{"formula": "MgZnSSe", "sg": "P3m1", "case": "(11-20) surface, 10.1 Å film", "xc": "PBE", "surface energy γ [J m-2]": 0.41}